When FePd$_3$Au$_2$ (Cmmm) is calculated with DFT (r2SCAN), the DOS at the Fermi level is 0.40 per eV per atom.
When Y$_3$Au$_2$ (P4/mbm) is calculated with DFT (r2SCAN), the DOS at the Fermi level is 1.25 per eV per atom.
We ran DFT (r2SCAN) on SrCoIrAs2 (I-4m2) and found that its DOS at the Fermi level is 0.43 per eV per atom.
When SrIr$_3$Sn$_2$ (P6/mmm) is calculated with DFT (r2SCAN), the DOS at the Fermi level is 0.40 per eV per atom.
We ran DFT (r2SCAN) on Pt$_5$Cu$_6$Au (Cmmm) and found that its DOS at the Fermi level is 0.49 per eV per atom.
We ran DFT (r2SCAN) on V$_7$S$_8$ (P-1) and found that its DOS at the Fermi level is 0.075 per eV per atom.
When AgIn$_4$SnSe$_8$ (R3m) is calculated with r²SCAN+rVV10, the DOS at the Fermi level is 0.18 per eV per atom.
We ran DFT (r2SCAN) on Ti$_5$TaRh$_6$ (Immm) and found that its DOS at the Fermi level is 0.54 per eV per atom.
We ran DFT (r2SCAN) on MgZr$_5$ (P-62m) and found that its DOS at the Fermi level is 0.79 per eV per atom.
When Ti2MoAl (Fm-3m) is calculated with DFT (r2SCAN), the DOS at the Fermi level is 0.74 per eV per atom.
When CaPd$_3$P (P4/nmm) is calculated with DFT (r2SCAN), the DOS at the Fermi level is 0.44 per eV per atom.
When ZrNbCo2 (P21/m) is calculated with DFT (r2SCAN), the DOS at the Fermi level is 0.69 per eV per atom.
We ran DFT (r2SCAN) on SrIrSiN (P4/nmm) and found that its DOS at the Fermi level is 0.096 per eV per atom.
We ran DFT (r2SCAN) on BaPt$_2$Zn$_4$ (P4$_2$/mnm) and found that its DOS at the Fermi level is 0.27 per eV per atom.
When Li$_2$CrHfS$_4$ (P2/m) is calculated with DFT (r2SCAN), the DOS at the Fermi level is 0.29 per eV per atom.
We ran DFT (r2SCAN) on SrCaGa$_4$ (Imm2) and found that its DOS at the Fermi level is 0.17 per eV per atom.
We ran DFT (r2SCAN) on Mn$_2$Pd$_8$In (C2/m) and found that its DOS at the Fermi level is 0.30 per eV per atom.
We ran DFT (r2SCAN) on Pd$_8$Ga (I4/mmm) and found that its DOS at the Fermi level is 1.18 per eV per atom.
When Ba$_3$Ag$_3$Au$_2$ (Cmcm) is calculated with DFT (r2SCAN), the DOS at the Fermi level is 0.45 per eV per atom.
When Mn$_2$Cu$_5$Au$_5$ (C2/m) is calculated with DFT (r2SCAN), the DOS at the Fermi level is 0.32 per eV per atom.
We ran DFT (r2SCAN) on Mg$_2$TaAlB$_8$ (P6/mmm) and found that its DOS at the Fermi level is 0.16 per eV per atom.
When Hf$_3$InC (Cmcm) is calculated with DFT (r2SCAN), the DOS at the Fermi level is 0.50 per eV per atom.
We ran DFT (r2SCAN) on LaPdTl (P-62m) and found that its DOS at the Fermi level is 0.71 per eV per atom.
When Pd8AlGe2 (C2/m) is calculated with DFT (r2SCAN), the DOS at the Fermi level is 0.41 per eV per atom.